Computed values

Cu2HgSiSe4 (I-42m), neutral Hg vacancy, 32-atom cell, from the pure elements | PET-OMAD-S (machine-learned potential) | E_form 0.76 eV
Bi₂SSe₂(001) (Pnma), 11.5 Å thick film | HSE06 | calculated direct band gap 2.024 eV